DFT results

Crystal; Space group; System; experiment; Functional; Remark; Result
hcp metallic silver; #194; (11-20) slab, slab thickness = 4.4 Å; -; DFT-LDA; doubtful; density of states N(E) averaged over approximately EF ± 0.2 eV 0.315 states/eV per atom
rhombohedral Pd-Fe compound PdFe; #166; -; PdFe (CuAuI type, P4/mmm): ordered moment = 2.85 μB (for Fe); DFT (PBEsol); -; "density of states N(E) averaged over approximately EF ± 0.2 eV 0.945 states/eV per atom; mean Fermi velocity ⟨vF⟩ 3.589 10⁵ m/s; DOS spin polarization near EF -70.49 %; max. atomic spin moment ms 3.006 Bohr magnetons"
rhombohedral calcium subnitride; #166; (11-20) slab, slab thickness = 9.0 Å; -; PBE+D3(BJ); -; density of states N(E) averaged over approximately EF ± 0.2 eV 0.362 states/eV per atom
LuS; -; (001) film, about 11 Å thick, with Sc for the outermost Lu; -; DFT (PBEsol); -; density of states N(E) averaged over approximately EF ± 0.2 eV 0.611 states/eV per atom
rhombohedral NbHfCN; #160; (11-20) slab, slab thickness = 4.7 Å; -; r2SCAN+rVV10; doubtful; density of states N(E) averaged over approximately EF ± 0.2 eV 0.398 states/eV per atom
monoclinic NiCoGeSi; #11; -; -; DFT-LDA; -; density of states N(E) averaged over approximately EF ± 0.2 eV 0.409 states/eV per atom
rhombohedral platinum telluride (PtTe); #166; two-dimensional crystal, 4 layers thick; -; rev-vdW-DF2; -; density of states N(E) averaged over approximately EF ± 0.2 eV 0.490 states/eV per atom
tetragonal Rh-Pb compound RhPb2; #140; (101) slab, slab thickness = 6.7 Å; -; r2SCAN meta-GGA; -; density of states N(E) averaged over approximately EF ± 0.2 eV 0.558 states/eV per atom